DFT results

## molybdenum (Im-3m, no. 229), He interstitial at the 1/2⟨111⟩ edge dislocation, b = 1/2⟨111⟩, line direction ⟨112⟩, slip plane (110), defect spacing of 7.7 Å along the line
r2SCAN on PBEsol geometries results
remark: this method missed its lab check in other metals
Eb to the dislocation, positive if attractive: 2.22 eV

## Si (Fd-3m), Sb on Si's site at the 90° Shockley partial, Burgers vector 1/6⟨112⟩, line along ⟨110⟩, glide plane (111), core structure: glide set, with the single-period reconstruction, one defect per 15.4 Å of line
HSE06 on r2SCAN geometries results
remark: the same calculation in r2SCAN missed its lab check
defect–dislocation binding energy at EF = EV + 0.1 eV, positive for attraction: 0.28 eV
defect–dislocation binding energy at EF = EV + 0.98 eV, positive for attraction: 0.48 eV

## carborundum (P63mc, no. 186), C_i at the Si-terminated core of the 30° Shockley partial of a basal-plane dislocation, 4H polytype, Burgers vector 1/3⟨1-100⟩, line along ⟨11-20⟩, glide plane (0001), core structure: glide set, with its core atoms paired along the line, one defect per 12.3 Å of line
HSE06 on r2SCAN geometries results
remark: the same calculation in r2SCAN missed its lab check in Si
binding energy to the dislocation (positive = attractive) for a mid-gap Fermi level, charge state +1 at the core and 0 in the bulk: 2.29 eV
Eb to the dislocation (q = +2, Eb > 0 attractive): 2.35 eV
Eb to the dislocation (q = +1, Eb > 0 attractive): 2.34 eV
Eb to the dislocation (q = 0, Eb > 0 attractive): 2.26 eV
Eb to the dislocation (q = -1, Eb > 0 attractive): 2.64 eV

## cobalt metal (P63/mmc, no. 194), O interstitial at the 1/3⟨11-20⟩(0001) edge dislocation, 1/3⟨11-20⟩(0001) slip system, line direction ξ = ⟨1-100⟩, 1 defect per 8.7 Å of line length
r2SCAN on RPBE geometries results
remark: this method missed its lab check in other metals; this method wrongly puts fcc cobalt below hcp
Eb to the dislocation, positive if attractive: 0.49 eV

## Ge (Fd-3m), interstitial F at the 90° Shockley partial, Burgers vector 1/6⟨112⟩, line along ⟨110⟩, glide plane (111), core structure: glide set, with the double-period reconstruction, one defect per 16.1 Å of line
HSE06 on r2SCAN geometries results
remark: the same calculation in r2SCAN missed its lab check in Si; an electronic state is unsure
Eb to the dislocation (q = -1, Eb > 0 attractive): 0.63 eV

## wolfram (Im-3m, no. 229), Ir solute substituting for W at the screw dislocation with Burgers vector 1/2⟨111⟩, Burgers vector b = 1/2⟨111⟩, ξ = ⟨111⟩, linear defect density of 1 per 8.2 Å
RPBE on PBEsol geometries results
remark: the same calculation in r2SCAN missed its lab check
Eb to the dislocation, positive if attractive: 1.05 eV

## gallium mononitride (P63mc, no. 186), manganese on the gallium sublattice at a threading edge dislocation with b = 1/3⟨11-20⟩, Burgers vector 1/3⟨11-20⟩, line along [0001], glide plane (1-100), core structure: 5/7 ring, one defect per 10.4 Å of line
r2SCAN meta-GGA results
remark: this method missed its lab check in Si
defect–dislocation binding energy at EF = EV + 1.14 eV, positive for attraction: 1.32 eV
defect–dislocation binding energy at EF = EV + 1.99 eV, positive for attraction: 0.89 eV

## gallium monoarsenide (F-43m, no. 216), Ga-site As in the core of the 30° Ga-core Shockley partial, Burgers vector 1/6⟨112⟩, line along ⟨110⟩, glide plane (111), core structure: glide set, with its core atoms paired along the line, one defect per 16.0 Å of line
HSE06 on r2SCAN geometries results
remark: the same calculation in r2SCAN missed its lab check in Si; includes the potential of a charged line, which depends on the cell
defect–dislocation binding energy at EF = EV + 0.42 eV, positive for attraction: 1.69 eV
defect–dislocation binding energy at EF = EV + 1.27 eV, positive for attraction: 1.10 eV